Compound & Space group & System & Method & Remark & Result \\
\hline
HfSiO4 & I41/amd & interstitial C & DFT-HSE06 & a lower state may be missing; this method missed its lab check & highest thermodynamically stable charge state 4 e; lowest thermodynamically stable charge state -2 e \\
diamond-cubic Ge & Fd3̄m & Pt substitutional (Pt_{Ge}) & DD-RSH-CAM & a further charge may be stable; this method missed its lab check & highest thermodynamically stable charge state 0.00 e; lowest thermodynamically stable charge state -1 e \\
Al₇BN₈ & Cm & Zn in an interstitial position (Znᵢ), alloy with ordered site occupancies & DFT-HSE06 & a lower state may be missing; a further charge may be stable; this method missed its lab check & highest thermodynamically stable charge state 2 e; lowest thermodynamically stable charge state 0.00 e \\
zinc-blende Ge₀.₅Si₀.₅ & - & Ag atom occupying a Si lattice site (Ag_{Si}) & DFT-HSE06 & - & highest thermodynamically stable charge state 1 e \\
In4AsP3 & P-43m & H on P's site, an ordered alloy & r2SCAN+rVV10 with HSE06 band edges & - & highest thermodynamically stable charge state 2 e; lowest thermodynamically stable charge state 0.00 e \\
zinc-blende CdS & F-43m & B on S's site & DFT-HSE06 & a further charge may be stable & highest thermodynamically stable charge state 3 e; lowest thermodynamically stable charge state -1 e \\
YAG (Y₃Al₅O₁₂) & - & Cu in an interstitial position (Cuᵢ) & r2SCAN with HSE06 band edges & a lower state may be missing; the carriers may be the host's own; a charge may not be stable; a further charge may be stable & highest thermodynamically stable charge state 3 e \\
diamond cubic Si & Fd3̄m & Gd substitutional (Gd_{Si}) & DD-RSH-CAM & this method missed its lab check & highest thermodynamically stable charge state 1 e; lowest thermodynamically stable charge state -1 e \\